formula	symmetry	system	theory	remark	surface energy [J/m²]
rhombohedral ordered In₀.₇₅Ga₀.₂₅N	R3m, rhombohedral	(112̄0) surface, 8.6 Å film	DFT-r2SCAN	doubtful: it includes the strain energy of another functional's geometry	1.46
orthorhombic ordered KCl₀.₆Br₀.₄	Immm, orthorhombic	(100) surface, 6.7 Å film	PET-OMat-S (machine-learned potential)	-	0.24
akimotoite (MgSiO3)	R-3	(0001) surface, 9.1 Å film	DFT-PBEsol	doubtful: it includes the strain energy of another functional's geometry	1.03
rhombohedral YAlO₃	R3̄c, rhombohedral	(112̄0) surface, 5.3 Å film	DFT-PBE	-	1.11
rhombohedral ordered AlP₀.₄As₀.₆	R3m, rhombohedral	(112̄0) surface, 7.9 Å film	MACE-MPA-0+D3(BJ) (machine-learned potential)	-	0.94
trigonal Cd₃S₂Te	P3̄m1, trigonal	(112̄0) surface, 8.0 Å film	MACE-MPA-0 (machine-learned potential)	-	0.29
orthorhombic ordered InP₀.₄Sb₀.₆	Imm2, orthorhombic	(100) surface, 4.4 Å film	DFT-r2SCAN	-	0.41
monoclinic Cd₂ZnSSe₂	Cm, monoclinic	(010) surface, 4.2 Å film	PET-OMAD-S (machine-learned potential)	-	0.31